Computed values

LaCoBi2 (P4/nmm, #129) was studied in DFT (PBEsol), where its volume equals 25 Å^3/atom.
Cs2RbAsF6 (Fm-3m, #225) was studied in LAK, where its volume equals 21 Å^3/atom.
Within hybrid DFT (HSE06), Mg2TaN3 (C2/c, #15) (under uniaxial strain of -1.5% in the [010] direction) is found to have a volume of 12 Å^3/atom.
Within DFT (r2SCAN), Pd2Pt4Ge3 (Amm2) (+2% uniaxial strain along [010]) is found to have a volume of 15 Å^3/atom.